DFT results

We ran HSE06 hybrid DFT on Mg3BeN2O (P4/mmm) and found that its calculated smallest direct gap is 2.530 eV. We ran RS-DDH on AlGaSeS (Pm, #6) and found that its calculated band gap is 2.52 eV. We ran HSE06 hybrid DFT on LaPdGa3 (I4mm, #107) and found that its bulk modulus is 88 GPa. We ran HSE06 hybrid DFT on In (P63/mmc, #194) (initial symmetry P63/mmc) (remark: doubtful: it includes the strain energy of another functional's geometry) and found that its energy relative to the I4/mmm structure is 1.56 meV/atom. When CsYIn2I2Br4 (P1) is calculated with r2SCAN meta-GGA, the mean electronic relative permittivity is 3.971 and the long-wavelength refractive index (mean over directions) is 1.993. We ran vdW-DF2 on MgScCo2Ni2 (Imm2, #44) and found that its density of states within about 0.4 eV of the Fermi level is 1.034 states/eV per atom, its spin polarisation near the Fermi level is -42.89 % and its largest spin moment on one atom is 1.101 μB. We ran MACE-MPA-0 (machine-learned potential) on TaRuRhNi (Pmmm, #47) and found that its bulk modulus is 274 GPa. We ran HSE06 hybrid DFT on Sc2Ru3Sn (Cmmm, #65) (remark: without LO-TO splitting) and found that its top optical phonon is 274 cm⁻¹. We ran HSEsol on Pt3Rh (P-6m2, #187) and found that its calculated band gap is 0.00 eV. We ran r2SCAN meta-GGA on Ca2AlF8 (C2/m, #12) (+1.5% shear deformation between [100] and [010]) and found that its density of states within about 0.4 eV of the Fermi level is 1.053 states/eV per atom, its energy relative to the unstrained cell is 0.141 meV/atom and its shear stress is 0.239 GPa. When In3Ga2P2Sb3 (C2, #5) (-0.8% (010) biaxial strain) is calculated with HSE06 hybrid DFT, the calculated band gap is 0.85 eV. When CaMg3La2 (P4/mmm, #123) is calculated with optPBE-vdW, the resistivity times mean free path, ρλ (along c) is 24.37 10⁻¹⁶ Ω m². We ran BEEF-vdW on Hf4CuC2S (P-6m2) and found that its density of states within about 0.2 eV of the Fermi level is 0.594 states/eV per atom. We ran LDA+U on ZnBi2SnO6 (R3) and found that its hole mass (harmonic mean over directions) is 1.946 m_e. When Ir2Au (Fd-3m, #227) is calculated with r2SCAN-L, the volume is 16.9 Å³ per atom. When V3CuN (Pm-3m, #221) is calculated with HSE06 hybrid DFT, the calculated band gap is 0.00 eV.